Formula	Case	Method	Remark	Result
InAlP2 (P-4m2) with Cd on 6.25% of the Al sites (6.8×10²⁰ cm⁻³)	ordered alloy, periodic array of neutral dopants, at the undoped r2SCAN lattice, no spin-orbit coupling	TASK on r²SCAN geometries	not checked against measurements	number of free holes per dopant 1
aqueous Si(OH)3-OSi(OH)3 + HF reaction (Si–O cleavage, SiO2 cluster model)	2 added explicit waters, c(etchant) = 1 mol/L, along the associative path	ωB97M-V/C-PCM//B3LYP-D4	this method missed its lab check; in ωB97M-V/SMD it lies below a neighboring minimum, so is no barrier from that side	Gibbs energy of the second transition state relative to the separated reactants (H transfer, 25 °C) 43.5 kJ/mol
added Ru atom in a-SrTiO3	electron chemical potential at midgap	DD-PBE0 on r²SCAN geometries	not checked against measurements; a learned potential made the glass	most stable charge state 2 e
Cu(iPr-amd) adsorbed on Al-terminated θ-CuAl2(001) precovered with 16.4 H per nm²	1.83 nm² cell, iPr-amd: N,N'-diisopropylacetamidinate	rev-vdW-DF2	the surface itself rearranges; the layer rearranges into a higher form than its reference, and a lower one may exist; may include a further rebuilding of the surface	net Bader charge on the adsorbate -0.56 e; work function change on adsorption -0.90 eV; highest harmonic wavenumber of the adsorbate 3137 cm-1